With r2SCAN+rVV10, we obtain for Ag2Pb2US6 (C2/m) a NN Ag–S separation of 2.48 angstrom, a NN U–S separation of 2.55 angstrom and a NN Pb–S separation of 2.85 angstrom.